First-principles data

HF-mediated Si–O bond scission in the SiO$_2$ model cluster Si(OH)$_3$-OSi(OH)$_2$F in water, 3 extra explicit H2O, [etchant] = 1 M, associative pathway / r2SCAN-D4/SMD//B3LYP-D4 (remark: this method missed its lab check) / activation free energy at 25 °C (largest rise from the reactants or any earlier minimum) 38.1 kJ/mol / log10 of the Eyring rate constant per bond (s⁻¹) at 25 °C and 1 M etchant 6.1
bilayer of BiTeBr (Te-Bi-Br from the bottom) on BiTeBr (Br-Bi-Te from the bottom) with its upper layer shifted 5/12 of the cell's long diagonal from AcB BaC stacking, sites lettered from the bottom, anions in capitals, AcB CbA is at 1/3 / r2SCAN+rVV10 (remark: not checked against measurements) / E$_{rel}$ (reference: AcB CbA stacking) 9.36 meV per unit cell / interlayer separation measured between the facing planes of atoms 3.437 angstrom